{"formula": "Pb₃SSe₂", "sg": "P2₁/m, monoclinic", "xc": "WC", "remark": "doubtful: the gap is so narrow that the bands may be inverted", "effective mass of electrons [m0]": 0.11}
{"formula": "Ca4SbTe2Br", "sg": "Cccm", "xc": "HSE", "remark": "doubtful", "effective mass of electrons [m0]": 0.34}